Simulation summary

According to rev-vdW-DF2, Rh(100) with adsorbed COH (remark: this method missed its lab check) has a ΔE_f (vs. CH₄(g), H₂O(g), H₂(g)) of 0.75 eV.